{"compound": "amorphous SiO2 with 4.1 OH per nm²", "system": "band of the O-H stretch of weakly hydrogen-bonded OH bonded to Si (one mode per cell) at the reacting site after the step O-H* + SiHCl3 → O-SiHCl2* + HCl, 1.5 nm² cell", "method": "r2SCAN+rVV10", "remark": "such values missed their lab check in r2SCAN+rVV10; one small patch, and a learned potential made the glass; the product may have lower forms; rough for a hydrogen-bonded group", "Morse estimate of the anharmonic vibrational wave number [1/cm]": 3492}
{"compound": "β-Si3N4(0001) with 6.0 NH2/nm² and 6.0 NH/nm²", "system": "band of the symmetric N-H stretch of weakly hydrogen-bonded NH2 bonded to Si (5 modes per cell) at the reacting site before the step N-H* + Hf(NMe2)4 → N-Hf(NMe2)3* + HNMe2, computational cell 1.5 nm² in area", "method": "r2SCAN+rVV10", "remark": "such values missed their lab check in r2SCAN+rVV10; rough for a hydrogen-bonded group", "Morse estimate of the anharmonic vibrational wave number [1/cm]": 3340}